surface reaction Ru(cyclo[C(CH2CH2)CHCHCHCHCH])(CH2CHCHCH2)_ads → Ru(CH2CHCHCH2)_ads + cyclo[C(CH2CH2)CHCHCHCHCH]_ads on Ru(10-15); RPBE//rev-vdW-DF2 (remark: this method puts whole depositions too far uphill; a bond is so stretched that an adsorbate may be little more than its pieces); reaction energy (each species adsorbed separately) -0.81 eV